DFT results

| Formula | Space group | Theory | Mean imaginary part of the interband dielectric function from 800 to 2500 nm |
|---|---|---|---|
| Ti10GeSb6 | P-31m | r2SCAN | 40 |
| Ti3Rh2In3 | P-62m | r2SCAN | 50 |
| Sc2Rh2In intermetallic | Immm | r2SCAN | 24 |
| Zr3TiAu4 | P4mm | r2SCAN | 24 |
| MgPd5Zn4 | P4/mmm | r2SCAN | 20 |
| HfNbC2 | P4/mmm | r2SCAN | 9.5 |
| Pd12Au3Sn intermetallic | P4/mmm | r2SCAN | 43 |
| RhRb2Br2Cl4 | I4/mmm | r2SCAN+rVV10 | 0.61 |
| calcium chromium copper arsenide (CaCrCuAs2) | I-4m2 | r2SCAN | 14 |
| Cr2MnCo intermetallic | P4mm | r2SCAN | 29 |
| nickel beryllium silicide (Ni2Be4Si) | P63mc | r2SCAN | 29 |
| BaNi2Sn | R-3m | r2SCAN | 11 |
| calcium manganese cobalt silicide (CaMnCoSi2) | I-4m2 | r2SCAN | 21 |
| Rh6IrZn intermetallic | C2/m | r2SCAN | 126 |
| Ti4Rh5Al intermetallic | P4/mmm | r2SCAN | 34 |
| zirconium zinc carbide (Zr3ZnC) | Cmmm | r2SCAN | 30 |
| Cu2AgAu2 | P4/mbm | r2SCAN | 33 |
| platinum tin bismuth selenide (PtSn2Bi2Se2) | C2/m | r2SCAN+rVV10 | 25 |
| niobium cobalt silicide (NbCoSi) | Pnma | r2SCAN | 37 |
| LaRhGa2Si | Imm2 | r2SCAN | 31 |
| Rh5PdGa6 intermetallic | Immm | r2SCAN | 25 |
| Y2PdSn4 intermetallic | Amm2 | r2SCAN | 30 |
| scandium iridium boride (Sc3Ir7B2) | Cmmm | r2SCAN | 27 |
| CaMg2Cu intermetallic | P4/nmm | r2SCAN | 38 |
| Mg5Au6Sn intermetallic | Cmmm | r2SCAN | 64 |
| NbWB3 | Cmcm | r2SCAN | 62 |
| Mg4SnBi | C2/c | r2SCAN | 12 |
| Hf5Rh2In4 intermetallic | Pbam | r2SCAN | 40 |
| ZrPt intermetallic | Pnma | r2SCAN | 30 |
| TiAsTe4 | C2/m | r2SCAN+rVV10 | 26 |
| yttrium platinum copper phosphide (Y2Pt4CuP3) | P-4m2 | r2SCAN | 27 |
| Zr2Ru3In intermetallic | P4/mmm | r2SCAN | 14 |